DFT results

formula, system, functional, remark, "log10 of the uptake rate ratio, TiN(100) versus Si₃N₄, 150 °C", "log10 of the uptake rate ratio, TiN(100) versus Si₃N₄, 250 °C"
bare TiN(100) compared with a-Si₃N₄ terminated by 4.3 NH₂ and 4.3 NH groups per nm², "initial uptake of RuO4 after the inhibitor CF3COOH (100 Pa; a full layer wherever it stays), gas-phase precursor at a pressure of 10 Pa", transition-state theory on optB88-vdW//r²SCAN+rVV10 (no better than guessing on published processes), "r2SCAN+rVV10 missed its lab check on sticking probabilities; first steps on ideal surfaces, not a film's selectivity; one patch of a glass that a learned potential made; the slab has a lower form; this approach missed its lab check on selectivity; uptake on Si3N4 is rough; uptake on TiN(100) is rough", 14.0, 11.1